Simulation summary

PET-MAD-S 1.6+D3(BJ) (machine-learned potential) gives GaBN₂ (P4̄m2) (remark: without LO-TO splitting) a highest Γ-point phonon frequency of 961 cm^-1.